We ran HSE on the zinc-blende BP (110) surface (t_film = 19.2 Å) (remark: doubtful: the result may have an error that comes from the set-up or the analysis) and found that its ionization potential is 5.96 eV.

We ran r²SCAN on Mg substituting for Cu in Ba2CuO2F (R-3m) (1 in 7) and found that its net spin moment of the cell is 1 μB and its largest spin moment on one atom is 0.049 μB.

We ran GW (G0W0 from r²SCAN) on rhombohedral ZrNa2Cl6 (R-3, rhombohedral) and found that its calculated smallest direct gap is 6.420 eV.

We ran GGA-PBEsol on a (11-20)-oriented slab of IrB (thickness ≈ 14 Å, Ni substituted for the outermost Ir) and found that its mean distance to the nearest neighbour is 2.119 Å, its height between the outermost atoms is 11.59 Å and its distance from a replaced site to the nearest atom of the rest of the film is 1.964 Å.

When a Mo(W) center in tetragonal CoWZrSi2 (I-4m2, tetragonal) (site fraction 1/5) is calculated with MACE-MPA-0 (machine-learned potential), the substitution energy is -0.59 eV.

We ran r²SCAN on the (11-20) surface of CsRbLa2O4 (P-6m2) (3.7 Å film) and found that its electron affinity is 0.68 eV.

When monoclinic Ga5InSb6 (P2, monoclinic) is calculated with HSE, the calculated widest gap near the Fermi level is 0.581 eV and the calculated gap between filled and empty levels is 0.581 eV.

When monoclinic NbTa3In4O16 (C2, monoclinic) is calculated with GGA-PBEsol (remark: doubtful), the hole mass (harmonic mean over directions) is 3.000 m_e.